Simulation summary

[r2SCAN with HSE06 band edges] Zr5Ge3–GaP(001) interface (remark: this method failed its lab check): Schottky barrier to the conduction band = 1.13 eV, Schottky barrier to the valence band = 1.11 eV
[r2SCAN with HSE06 band edges] YNi3–In2AsP(110) interface (remark: this method failed its lab check): Schottky barrier to the conduction band = -0.22 eV, Schottky barrier to the valence band = 0.97 eV
[r2SCAN+rVV10 with HSE06 band edges] Sn(100) on Ta2O5(110) (B-type pentoxide structure): Schottky barrier to the conduction band = 1.75 eV
[r2SCAN+rVV10 with HSE06 band edges] PbZrO3(001) [Pbam] contacted by Ni3Se2(10-11) [R32] (remark: this method failed a lab check: a barrier's change between two metals on one substrate): Schottky barrier to the conduction band = 1.43 eV, Schottky barrier to the valence band = 2.10 eV
[r2SCAN+rVV10 with HSE06 band edges] RbSmS2(10-14) [R-3m] contacted by NbSe2(0001) [P63/mmc] (remark: this method failed a lab check: a barrier's change between two metals on one substrate; 4f levels left out): Schottky barrier to the conduction band = 2.64 eV, Schottky barrier to the valence band = 0.45 eV
[r2SCAN with hybrid band edges] a-SiO2 on InGaAs2 (remark: a learned potential made the glass; this method failed its lab check): conduction band discontinuity (SiO2 relative to InGaAs2) = 4.735 eV, valence band discontinuity (hole barrier) = 4.574 eV
[r2SCAN with HSE06 band edges] NiSi2–H-terminated diamond(110) interface (remark: this method failed its lab check): Schottky barrier to the conduction band = 4.90 eV, Schottky barrier to the valence band = 0.39 eV
[r2SCAN+rVV10 with HSE06 band edges] CdTe(100) [F-43m] contacted by Mn2Au(001) [I4/mmm] (remark: this method failed a lab check: a barrier's change between two metals on one substrate): Schottky barrier to the conduction band = 0.35 eV, Schottky barrier to the valence band = 0.94 eV
[r2SCAN with hybrid band edges] a-Tm0.6Al0.4O1.5 on GaN (remark: a learned potential made the glass; this method failed a lab check: barrier for electrons; 4f levels left out): conduction band discontinuity (Tm0.6Al0.4O1.5 relative to GaN) = 1.862 eV
[r2SCAN with hybrid band edges] a-Sr0.6Ti0.4O1.02N0.25 on 4H-SiC (remark: a learned potential made the glass; this method failed a lab check: barrier for electrons): conduction band discontinuity (Sr0.6Ti0.4O1.02N0.25 relative to 4H-SiC) = 0.234 eV
[r2SCAN+rVV10 with HSE06 band edges] P63/mmc Hf(0001) on I4mm BaSrTi2O6(100) [perovskite (110)] (remark: this method failed a lab check: a barrier's change between two metals on one substrate): Schottky barrier to the conduction band = 0.03 eV, Schottky barrier to the valence band = 3.27 eV
[r2SCAN+rVV10 with HSE06 band edges] Nb(110) on top of Zr-terminated orthorhombic perovskite-type SrZrO3(101): Schottky barrier to the conduction band = 1.38 eV